DFT results

At the mBEEF level, Mo2Ag2Cu in I4mm shows an electronic density of states near the Fermi level (within about 0.2 eV) of 0.662 states/eV per atom.

According to r2SCAN+SOC, YMgLa2 in Fm-3m (on the lattice of CaMgLa2) has an electronic density of states near the Fermi level (within about 0.2 eV) of 1.240 states/eV per atom and an average electron speed at the Fermi level of 3.115 10⁵ m/s.

At the SCAN level, Y2SbTe in R-3m shows an electronic density of states near the Fermi level (within about 0.2 eV) of 0.388 states/eV per atom and an average electron speed at the Fermi level of 6.785 10⁵ m/s.

At the DFT-PBEsol level, CuNiO2 in C2/m (+0.5% (001) biaxial strain) shows an electronic density of states near the Fermi level (within about 0.2 eV) of 0.307 states/eV per atom, an average electron speed at the Fermi level of 2.458 10⁵ m/s, a spin polarization near the Fermi level of 83.11 %, a largest single-site spin moment (m_max) of 1.106 Bohr magnetons, an E_strained − E_unstrained of 0.320 meV atom⁻¹ and a direction-averaged in-plane stress σ_ip (positive for tension) of 1.129 GPa.

According to r2SCAN+D3(BJ)+SOC, Y4AuZn in P4/mmm has an electronic density of states near the Fermi level (within about 0.2 eV) of 1.320 states/eV per atom.

According to SCAN+rVV10, SrPdCd4 in P-6m2 (with the lattice vectors of SrPdAg4) has an electronic density of states near the Fermi level (within about 0.2 eV) of 0.489 states/eV per atom.

According to HSE06+D3(BJ), 1T-VTe2 in P-3m1 (-3% biaxial strain in the (0001) plane) has an electronic density of states near the Fermi level (within about 0.2 eV) of 0.361 states/eV per atom, a spin polarization near the Fermi level of 44.26 %, a largest single-site spin moment (m_max) of 1.839 Bohr magnetons, an E_strained − E_unstrained of 12.12 meV atom⁻¹ and a direction-averaged in-plane stress σ_ip (positive for tension) of -2.914 GPa.

According to DFT-PBEsol, BaCaAlAu2 in I-4m2 has an electronic density of states near the Fermi level (within about 0.2 eV) of 0.671 states/eV per atom, a G_VRH of 13.40 GPa, a VRH Young's modulus of 37.11 GPa, a C11 of 65.29 GPa, a C12 of 54.66 GPa and a C13 of 42.71 GPa.